Within r²SCAN-D4//ωB97X-D3(BJ), the gas-phase ion-pair formation e⁻ + Si(OMe)3(acac) → Si(OMe)2(acac)⁺ + OCH3⁻ + e⁻ (acac: acetylacetonato) (remark: not checked against measurements) is found to have a thermochemical threshold at 0 K of 6.97 eV.

Within CCSD(T)//ωB97X-D3(BJ), the gas-phase electron-impact dissociative ionization e + ZrF4(AsH3) → ZrF3(AsH3)⁺ + F + 2e (remark: not checked against measurements) is found to have a thermochemical threshold at 0 K of 13.00 eV.

Within CCSD(T)//ωB97X-D3(BJ), the gas-phase dissociative electron attachment e⁻ + InCl(OtBu) → InCl + OtBu⁻ (remark: not checked against measurements) is found to have a thermochemical threshold at 0 K of -0.68 eV.

Within r²SCAN-D4//ωB97X-D3(BJ), the gas-phase dissociative ionization e⁻ + Mn(EtCp)(OH) → Mn(OH) + EtCp⁺ + 2 e⁻ (remark: not checked against measurements; a ground state's spin is unsure) is found to have a thermochemical threshold at 0 K of 10.76 eV.

the gas-phase dissociative ionization e⁻ + MgCp2(OH2) → MgCp(OH2)⁺ + Cp + 2 e⁻ was studied in B2GP-PLYP-D3(BJ)//ωB97X-D3(BJ) (remark: not checked against measurements), where its thermochemical threshold at 0 K equals 8.37 eV.